Formula, System, Method, Result
aqueous [Fe(C3H2O4)2(H2O)2]²⁻, "octahedral, quintet, ligand bound by 4 carboxyl O; ligand, in any protonation state: malonate", ωB97M-V/SMD//B3LYP-D4 with no outer waters, orbital energy of the HOMO -7.791 eV; lowest virtual orbital energy ε_L (possibly a diffuse state) 0.749 eV; implicit-solvent free energy of solvation -835.0 kJ/mol; dipole moment about the center of mass 13.00 D
aqueous-phase [Sn(H₃SiO₄)₂(H₂O)₂], "seesaw, singlet, ligand bound by 2 O, protonated at O ×6; ligand, in any protonation state: silicate", ωB97M-V/SMD//B3LYP-D4 with no outer waters, orbital energy of the HOMO -9.533 eV; lowest virtual orbital energy ε_L (possibly a diffuse state) 0.609 eV; implicit-solvent free energy of solvation -206.3 kJ/mol; magnitude of the dipole moment 16.74 D
aqueous [Ga(C5H7NO4)(H2O)3]⁺, "octahedral, singlet, ligand bound by 1 amine N and 2 carboxyl O; ligand, in any protonation state: L-glutamate", ωB97M-V/SMD//B3LYP-D4 with no outer waters, orbital energy of the HOMO -10.201 eV; lowest virtual orbital energy ε_L (possibly a diffuse state) 0.377 eV; implicit-solvent free energy of solvation -523.2 kJ/mol; dipole moment about the center of mass 25.55 D
aqueous [Sn(NH2OH)2(H2O)2]²⁺, "distorted seesaw, singlet, ligand bound by 2 O on N, protonated at amine N ×2; ligand, in any protonation state: hydroxylamine", ωB97M-V/SMD//B3LYP-D4 with no outer waters, orbital energy of the HOMO -9.987 eV; lowest virtual orbital energy ε_L (possibly a diffuse state) 0.457 eV; implicit-solvent free energy of solvation -869.4 kJ/mol; dipole moment about the center of mass 9.47 D